Simulation summary

Task: estimate the r²SCAN+rVV10 result for an m-ZrO2 (011) slab in vacuum (P21/c, 8 cation layers) (H2O coverage of 5 per 38 Å² on each side) (remark: not checked against measurements; some molecules are loosely bound and turn easily; sensitive to the arrangement of H).
Answer: absolute vacuum-level difference between the two surfaces 0.00 eV and change in ionization potential relative to the bare film (from the bulk VBM, averaged over both surfaces) -0.43 eV